DFT results

According to r2SCAN+rVV10, the (10-11) surface of WC-type HfS (P-6m2) has a specific surface energy of 2.03 J/m2. According to DFT-r2SCAN, ScAsO3(001) surface (Pnma) has a specific surface energy of 0.28 J/m2. According to DFT-r2SCAN, the (001) surface of Hf4TaN5 (I4/m) has a specific surface energy of 1.56 J/m2. At the r2SCAN+rVV10 level, the (021) surface of dimorphite (tetraarsenic trisulfide) (Pnma) shows a specific surface energy of 0.17 J/m2. At the DFT-r2SCAN level, the (101) surface of Co3Al2B2 (P2/m) shows a specific surface energy of 2.08 J/m2. At the DFT-r2SCAN level, Sc3CO2(110) surface (C2/c) shows a specific surface energy of 1.72 J/m2. According to DFT-r2SCAN, α-CuVO3(01-12) surface has a specific surface energy of 0.48 J/m2. According to r2SCAN+rVV10, Tl2CeSe3(001) surface (P2_1/m) has a specific surface energy of 0.25 J/m2.